According to r2SCAN, orthorhombic TiRhCu intermetallic (#62) has a minimum Ti–Rh interatomic distance of 2.55 angstrom and a Cu–Cu nearest-neighbor distance of 2.58 angstrom.
At the r2SCAN with spin–orbit coupling level, monoclinic nickel chromium selenide Ni2CrSe6 (#12) shows a MCA constant of 0.14 MJ/m³, an E_MCA of 0.15 meV per magnetic atom and a μ₀M_spin of 0.17 T.
According to r2SCAN, tetragonal TiVCu intermetallic (#129) has a volume-normalized absorption cross section of a small nanosphere in water (400–700 nm) of 11 μm²/μm³ and a volume-normalized absorption cross section of a small nanosphere in water (700–1350 nm) of 4.4 μm²/μm³.
According to r2SCAN, Y2NiPtAl4 (Amm2) has a 4d orbital population per Y atom (occupied states) of 2.1, a centroid of the occupied Y 4d PDOS (EF = 0) of -2.28 eV, a 3d orbital population per Ni atom (occupied states) of 8.9, a centroid of the occupied Ni 3d PDOS (EF = 0) of -2.09 eV, a 5d orbital population per Pt atom (occupied states) of 9.0 and a centroid of the occupied Pt 5d PDOS (EF = 0) of -4.29 eV.
According to r2SCAN, tetragonal nickel gallium antimonide Ni14GaSb (#123) has an electronic density of states N(EF) with SO coupling of 1.13 per eV per atom.
According to r2SCAN, orthorhombic nickel iridium selenide Ni2IrSe4 (#74) has an average volume per atom of 18 Å³/atom.
According to r2SCAN, RbAtF2 (R-3m) has a band gap pressure coefficient of -106 meV/GPa, a calculated bandgap volume deformation potential αV of 1.72 eV, a calculated V(∂Eg^dir/∂V) of 1.62 eV and a hydrostatic bulk modulus of 16.2 GPa.
According to r2SCAN, monoclinic Y2Rh2Sn3 intermetallic (#12) has an electronic density of states N(EF) with SO coupling of 0.57 per eV per atom.
According to r2SCAN, trigonal BaGeO6W (#163) has an absolute value of the nuclear quadrupole coupling constant of germanium of 6.59 MHz, a highest nuclear quadrupole resonance frequency of germanium of 1.10 MHz, a main component Vzz of the EFG tensor at W of 3.04 ×10²¹ V/m², a W-site field-gradient asymmetry parameter of 0.00, a main component Vzz of the EFG tensor at O of 4.30 ×10²¹ V/m² and an O-site field-gradient asymmetry parameter of 0.36.
According to r2SCAN+U+rVV10, rhombohedral rubidium calcium manganese bromide Rb2CaMnBr6 (#148) has a minimum Mn–Br interatomic distance of 2.68 angstrom, a minimum Ca–Br interatomic distance of 2.84 angstrom and a minimum Rb–Br interatomic distance of 3.44 angstrom.
At the r2SCAN+U level, rhombohedral Mn2NiO24P6Ti3 (#146) shows an E_hull of 12 meV per atom and a density of 3.30 g/cm³.
According to r2SCAN, triclinic bismuth copper fluoride Bi2CuF11 (#2) has an average volume per atom of 14 Å³/atom.
At the r2SCAN level, hexagonal rubidium manganese hydride RbMnH3 (#194) shows an E_form of -0.2 eV per atom.
According to r2SCAN, Tl2YbP4O12 (I-4) has a minimum P–O interatomic distance of 1.48 angstrom, a minimum Yb–O interatomic distance of 2.47 angstrom and a minimum Tl–O interatomic distance of 2.85 angstrom.
According to HSE06, tetragonal H2PoSr2 (#139) has a calculated bandgap of 1.9 eV.
At the HSE06 level, rhombohedral yttrium rhodium oxide Y6RhO12 (#148) shows a calculated smallest direct band-gap energy Eg,dir of 1.44 eV.